{"compound": "CuAlSeS", "space_group": "Cc, no. 9", "method": "HSE06 hybrid DFT", "formation energy per atom [eV atom⁻¹]": -0.90}